[HISS] interstitial F near the interface of amorphous Al2O3 on amorphous InGaZn4O7, 5.3 Å into the amorphous Al2O3 from interface 1, bonded to 2 Al at charge +1, bonded to 1 Al at charge -1 (remark: one site in one model; a metastable level in HSE06; includes a wider rearrangement of the stack; involves a charge at which the stack's own anions bond to each other; the same calculation in HSE06 missed its lab check): Fermi level above the amorphous InGaZn4O7 VBM at which charge states +1 and 0 have equal formation energy = 1.44 eV
[hybrid DFT (HSE06)] interstitial Ga near the a-HfO2/a-InGaZn4O7 interface, host a-HfO2, depth from interface 2: 0.1 Å, bonded neighbors: 5 O at q = +3, 5 O at q = +1 (remark: one site in one model; a metastable level; this method missed its lab check): Fermi level above the amorphous InGaZn4O7 VBM at which charge states +2 and +1 have equal formation energy = 2.11 eV, trap depth below the conduction band of amorphous InGaZn4O7, +2/+1 transition = 0.37 eV, Fermi level above the amorphous HfO2 VBM at which charge states +2 and +1 have equal formation energy = 2.12 eV, trap depth below the conduction band of amorphous HfO2, +2/+1 transition = 3.43 eV